First-principles data

hexagonal Ac₂PtBiSb (actinium platinum bismuth antimonide) (P6̄m2, No. 187) by r²SCAN+D4 → formation energy per atom -1.24 eV/atom
orthorhombic SrMg₃In intermetallic (Immm, No. 71), ISPIN = 1 by DFT (r2SCAN) → formation energy per atom -0.22 eV/atom